[PBEsol] Σ5 (210)[001] symmetric tilt grain boundary in fcc Ir, pulled along its normal at 0 K with the lateral lattice held, 30-site bicrystal 3.9 Å across at its narrowest with boundaries 13 Å apart (remark: not checked against measurements; the boundary gave way in part first, so it may depend much on the loading steps): relative ideal tensile strength change compared with the pristine crystal tensioned along the same axis in its primitive cell = -29.2 %
[PBEsol] the Σ7 (21-30)[0001] symmetric tilt grain boundary in hcp Ru, pulled along its normal at 0 K with the lateral lattice held, 54-site bicrystal 4.3 Å across at its narrowest with boundaries 12 Å apart (remark: not checked against measurements): relative ideal tensile strength change compared with the pristine crystal tensioned along the same axis in its primitive cell = -31.5 %